We ran PBEsol on HSE06 geometries on vanadium at a substitutional site in elemental silicon-I (charge 0, spin 1/2, about D2d symmetry, nucleus: V with 4 Si at 2.45 to 2.46 Å, part of the defect and with the most spin) (remark: not checked against measurements; the ground state is unsure; not a gapped ground state in this method; sensitive to the k-mesh) and found that its vanadium-51 quadrupolar coupling CQ is -1.67 MHz.
We ran DD-PBE0 on HSE06 geometries on a vanadium atom occupying a Zn lattice site in wurtzite zinc monoxide (P6_3mc) (charge +2, spin 1/2, about Cs symmetry, nucleus: V with 4 O at 1.80 to 1.82 Å, part of the defect and with the most spin) (remark: not checked against measurements) and found that its vanadium-51 quadrupolar coupling CQ is -8.71 MHz.